| Crystal | Case | Method | Remark | Result |
|---|---|---|---|---|
| non-crystalline HfO2 with 6.7 surface OH groups per square nanometer | reaction Hf(NMe2)4 → HfC8H24N4(H)* (in which the surface's O-H bond parts, with what it took from the surface in brackets; Hf(NMe2)4 = tetrakis(dimethylamido)hafnium) at a full inhibitor layer of phenylphosphonic acid (bound by PhPO3H2 + OH* → PC6H5O3* + H* + H2O; 3.3 per nm²), less one molecule per cell,, 1.19 nm² supercell, gas pressure 10 Pa | transition-state theory on optB88-vdW//r2SCAN+rVV10 | not checked against measurements; from a constrained structure, not a true saddle; one patch of a glass that a learned potential made; the top may be a constrained point on the way into the layer; with estimated vibrations | log10 of the rate constant from the adsorbed state in s⁻¹ at 250 °C 1.9 |
| amorphous SiO2 with 4.1 OH per nm² | tricarbonyl(trimethylenemethane)ruthenium adsorbed on a full inhibitor layer of benzoic acid (bound by PhCOOH + OH* → C7H5O2* + H2O; 3.4 per nm²), 1.45 nm² cell, gas at 10 Pa | transition-state theory on r2SCAN+rVV10 | not checked against measurements; one patch of a glass that a learned potential made; the slab has a lower form; with estimated vibrations | log10 of the equilibrium site occupancy (fraction of sites) by the intact molecule at 250 °C, neglecting reactions -8.7 |
| bare Mo(110) | reaction Al(iBu)3 → Al(iBu)2* + iBu* (Al(iBu)3 = triisobutylaluminium) at a full inhibitor layer of (dimethylamino)trimethylsilane (bound by SiMe3(NMe2) → SiC5H14N* + ½ H2; 2.0 per nm²), less one molecule per cell,, 1.54 nm² cell, gas at 10 Pa | transition-state theory on r2SCAN+rVV10 | not checked against measurements; with estimated vibrations | Arrhenius activation energy E_a with the adsorbed state as initial state, T = 250 °C 0.17 eV; log10 of the pre-exponential factor for the reaction from the adsorbed state in s⁻¹ at 250 °C 13.1; log10 of the rate constant from the adsorbed state in s⁻¹ at 250 °C 11.4; decadic logarithm of the reverse reaction rate constant, k in s⁻¹, at 250 °C 6.6; base-10 logarithm of the reactive sticking coefficient, 250 °C 0.0 |
| a-MoO3 with 4.1 OH/nm² (Mo native oxide model) | reaction MoCl5 → MoCl4* + Cl* at a full inhibitor layer of bis(dimethylamino)dimethylsilane (bound by SiMe2(NMe2)2 + H* → SiC4H12N* + C2H7N; 2.0 per nm²), less one molecule per cell,, surface cell area 1.46 nm² | r2SCAN+rVV10 | one patch of a glass that a learned potential made; the reference layer relaxed to a lower form | reacting Mo-O distance at the transition state (shorter of two) 1.87 Å; longer of the two reacting Mo-O distances at the TS 1.92 Å; reacting Cl-Mo distance at the transition state (shorter of two) 2.53 Å; longer of the two reacting Cl-Mo distances at the TS 3.10 Å |
| clean (111) surface of copper | reaction [C6H5N]H* + Al(iBu)3 → [C6H5N]Al(iBu)2* + isobutane (Al(iBu)3 = triisobutylaluminium) at a full inhibitor layer of aniline (bound by aniline → C6H6N* + ½ H2; 5.4 per nm²), less one molecule per cell,, surface cell area 1.48 nm² | rev-vdW-DF2//r2SCAN+rVV10 | not checked against measurements; a lower path may exist; from a constrained structure, not a true saddle | TS energy relative to separated reactants 2.84 eV; energy barrier with respect to the adsorbed state 3.47 eV |
| model of the native oxide film on cobalt, wurtzite CoO(0001) with bridging OH at a surface density of 5.7 nm⁻² | reaction O-H* + Ru(tmm)(CO)3 → O-Ru(CO)3(tmm·H)* (Ru(tmm)(CO)3 = tricarbonyl(trimethylenemethane)ruthenium) at a full inhibitor layer of 3-hexyne (bound by hexyne + H* → C6H11*; 2.8 per nm²), surface cell area 1.40 nm² | rev-vdW-DF2//r2SCAN+rVV10 | not checked against measurements; from a constrained structure, not a true saddle; this method nearly closes the oxide's gap | TS energy relative to separated reactants 3.41 eV; energy barrier with respect to the adsorbed state 3.73 eV; E_TS(inhibited) − E_TS(uninhibited), each at its best site 2.97 eV |
| clean TiN(100) surface | reaction [CH3S]* + Mo(CO)6 → [CH3S]Mo(CO)5* + CO at a full inhibitor layer of methanethiol (bound by MeSH → CH3S* + ½ H2; 6.2 per nm²), surface cell area 1.78 nm² | rev-vdW-DF2//r2SCAN+rVV10 | not checked against measurements | reaction energy from the separated reactants to the adsorbed products 0.66 eV; reaction energy including product desorption, relative to the separated reactants 0.67 eV |
| clean (110) surface of tungsten | reaction Ta(NMe2)5 → Ta(NMe2)4* + NMe2* (Ta(NMe2)5 = pentakis(dimethylamido)tantalum) at a full inhibitor layer of aniline (bound by aniline → C6H6N* + ½ H2; 2.7 per nm²), 1.48 nm² supercell, gas pressure 10 Pa | transition-state theory on rev-vdW-DF2//r2SCAN+rVV10 | not checked against measurements; a product has no bond to the surface, and might desorb; with estimated vibrations | log₁₀ of the net reaction rate per surface site (s⁻¹) at 150 °C, side reactions ignored -28.3; log₁₀ of the net reaction rate per surface site (s⁻¹) at 250 °C, side reactions ignored -24.1; log₁₀ of the net reaction rate per surface site (s⁻¹) at 350 °C, side reactions ignored -21.8 |